First-principles data

We ran r²SCAN on CePtSi(100) surface (I4_1md) (t_film = 6.1 Å) and found that its surface energy γ is 1.6 J m-2.

We ran WC on the neutral aluminum vacancy (site 3 of 3) in SrGa2Al6 (P4/mmm) (36-atom simulation cell) (remark: doubtful) and found that its electronic density of states near the Fermi level (within about 0.4 eV) is 0.402 states/eV per atom.

We ran DFT-LDA on Zr4TiZn5(110) surface (P4/mmm) (t_film = 9.2 Å) and found that its work function φ is 4.2 eV.

When germanium substituting for gallium in Sc3Zn7Ga2 (C2/m) (1 out of 6) is calculated with GGA-PBEsol, the electronic density of states near the Fermi level (within about 0.4 eV) is 0.606 states/eV per atom.

We ran GGA-PBEsol on BaCa3Mg4P4H4 (I4mm) and found that its average electron effective mass is 0.39 mₑ.

We ran r²SCAN on oxygen substituting for nitrogen (site 3 of 4) in In3N2P (P1) (1 out of 8) and found that its lattice parameter a is 3.758 Å, its cell length b is 6.136 Å, its cell parameter along the c axis is 9.973 Å, its mean dopant–neighbour distance over the 4 closest atoms is 2.335 Å and its atomic volume change ΔΩ/Ω0 is 1.073 %.

We ran r2SCAN+SOC on phosphorus substituting for tellurium in Sc3As2Te (P6_3/mmc) (1 out of 8) and found that its electronic density of states near the Fermi level (within about 0.4 eV) is 0.286 states/eV per atom.

We ran r²SCAN on Sr3Al2Ge2(010) surface (Immm) (t_film = 9.6 Å) and found that its electronic density of states near the Fermi level (within about 0.2 eV) is 0.474 states/eV per atom.